Calculations on tetragonal zinc tin nitride (ZnSnN₂) (space group #115) with PBEsol (remark: doubtful: it includes the strain energy of another functional's geometry) yield an energy relative to the ordered R3m structure of -100.9 meV/atom.
With PBE, we obtain for monoclinic OSc₂SeTe (space group #8) (remark: doubtful: it includes the strain energy of another functional's geometry) an energy relative to the ordered R3m structure of -38.07 meV/atom.
Calculations on orthorhombic AsGa₂P (space group #46) with PET-OMat-S (machine-learned potential) yield an energy relative to the ordered R3m structure of -0.777 meV/atom.
With PET-OMAD-S (machine-learned potential), we obtain for monoclinic C₂SiTi (space group #6) (Pm ordering, 67% unlike pairs) an energy relative to the ordered R3m structure of 27.02 meV/atom.
Calculations on Zn2SSe (space group Ima2) with Stillinger-Weber (force field) yield an energy relative to the ordered R3m structure of -0.714 meV/atom.
Calculations on orthorhombic Al₂NP (space group #46) with r²SCAN (remark: doubtful: it includes the strain energy of another functional's geometry) yield an energy relative to the ordered R3m structure of -30.39 meV/atom.
Calculations on orthorhombic As₃B₃GaSb (space group #46) (Cm ordering, 42% unlike pairs) with PBEsol yield an energy relative to the ordered R3m structure of 11.31 meV/atom.
Calculations on cubic GaInSb₂ (space group #216) with PBEsol yield an energy relative to the ordered R3m structure of 0.079 meV/atom.
With HSE06, we obtain for tetragonal Al₂AsP (space group #115) (remark: doubtful: it includes the strain energy of another functional's geometry) an energy relative to the ordered R3m structure of -1.527 meV/atom.
Calculations on orthorhombic AlGaN₂ (space group #46) with PBEsol yield an energy relative to the ordered R3m structure of -1.412 meV/atom.
Calculations on monoclinic CaMgOS (space group #6) (Pm ordering, 67% unlike pairs) with MACE-MPA-0+D3(BJ) (machine-learned potential) (remark: doubtful: the cells may differ in a second way, such as a distortion that only some of them made, so their differences needn't come from the stated change) yield an energy relative to the ordered R3m structure of 30.45 meV/atom.
With bond-order (force field), we obtain for tetragonal Cd₂SeTe (space group #115) an energy relative to the ordered R3m structure of -8.975 meV/atom.
With PBE, we obtain for orthorhombic Ga₂PSb (space group #46) an energy relative to the ordered R3m structure of -5.362 meV/atom.
With PBE0, we obtain for GaAlAs2 (space group F-43m) (remark: doubtful: it includes the strain energy of another functional's geometry) an energy relative to the ordered R3m structure of 0.016 meV/atom.